First-principles data

Calculations on an isolated pair of neutral Ca and Ru atoms (lowest electronic state found, classical scattering by the repulsive part of the potential, by centre-of-mass energy) with scalar-relativistic CCSD(T) (remark: not checked against measurements) yield a momentum-transfer cross section (at 100 eV) of 3.76 Å², a momentum-transfer cross section (at 300 eV) of 2.39 Å², a momentum-transfer cross section (at 1000 eV) of 1.32 Å² and a momentum-transfer cross section (at 3000 eV) of 0.656 Å².